First-principles data

With r²SCAN, we obtain for near-interface W_Zn plus H in an a-Al$_{2}$O$_{3}$/a-InGaZn$_{4}$O$_{7}$ stack (6.9 Å into the amorphous InGaZn4O7 from interface 1) (remark: one site in one model; shallow levels aren't counted) a stable charge across the gap of amorphous InGaZn4O7 of 5 e.